DFT results

Q: What does HSEsol give for cubic cesium tin(IV) iodide (space group Fm-3m)?
A: The computed E_g (direct) is 0.89 eV.